Calculated properties

compound & symmetry & theory & density of states within about 0.2 eV of the Fermi level [states/eV per atom] \\
\hline
ordered Hf3Zr0.5Ti0.5N & P4/mmm, tetragonal & DFT-HSE06 & 0.699 \\